When Ga substituting for Zn (site 3 of 5) in Zn5S3Se2 [Cm] (10% Ga) is calculated with GGA-PBE, the cell length a is 13.15 Å, the b-axis lattice constant is 3.975 Å, the c-axis lattice parameter is 9.683 Å, the ⟨d⟩ from the doped site to its 4 NNs is 2.497 Å and the relative change in volume per atom is 2.435 %. When ScCu2InO4 (scandium copper indium oxide) [P-3m1] is calculated with DFT-LDA, the cell length a is 3.222 Å and the c-axis lattice parameter is 11.34 Å.